Computed values

A niobium-on-sulfur substitution (Nb(S)) in MgBaS2O8 [R-3, No. 148] (1 in 8) was studied in HSE06, where its theoretical widest band gap in the vicinity of the Fermi level equals 5.941 eV, its theoretical ε(lowest unoccupied) − ε(highest occupied) equals 0.707 eV, its total spin moment m_s of the cell equals 1 μB and its largest on-site spin moment equals 0.309 μB.
Within r2SCAN, a hydrogen-on-oxygen substitution (H(O)) (1-fold site) in tetragonal TiPbO3 [P4mm, No. 99] (1 in 18) (remark: doubtful) is found to have a theoretical widest band gap in the vicinity of the Fermi level of 2.384 eV.
Within LDA, a neutral Zn vacancy (site 1 of 6) in CdZn6Te7 [R3m] (42-atom cell) (remark: doubtful) is found to have a theoretical widest band gap in the vicinity of the Fermi level of 0.748 eV.
Within PBEsol, neutral gallium on the aluminum site (Ga(Al)) (site 2 of 4) in Al5Ga3As8 [Pmm2, No. 25] (64-atom cell) is found to have a theoretical widest band gap in the vicinity of the Fermi level of 1.151 eV and a theoretical ε(lowest unoccupied) − ε(highest occupied) of 1.151 eV.